First-principles data

* 4H-SiC (P6_3mc), Mg-for-Si substitution neighboring a vanadium-for-Si substitution, 4H, charge 0, S = 1/2, hexagonal and quasi-cubic Si sites, approx. C1 symmetry: DD-PBE0 on HSE06 geometries integrated spin density summed over all C sites 0.92 electrons, integrated spin density summed over all Mg sites 0.05 electrons, integrated spin density summed over all Si sites 0.03 electrons, integrated spin density summed over all V sites 0.00 electrons